Compound & Space group & Method & Volume per atom [A^3/atom] \\
\hline
Pd$_{7}$SbAs$_{2}$ & No. 139 & r2SCAN meta-GGA & 16.6 \\
HfTi$_{2}$AuC & No. 123 & r2SCAN meta-GGA & 15.5 \\
NbO2Br & Pnma & r²SCAN+rVV10 & 17.3 \\
Ba$_{2}$Pt$_{6}$GeAs & No. 166 & r2SCAN meta-GGA & 21.7 \\